Within LDA, an isolated sheet of SrCaCd2Br8 (remark: doubtful: it includes the strain energy of another functional's geometry) is found to have an energy of mixing from CaCdBr4 and SrCdBr4 as such sheets of 0.556 meV/atom.